Computed values

- monoclinic VZnO3 (C2/c): r²SCAN+U (remark: the magnetic order is undecided) net magnetic moment 0.20 μB/atom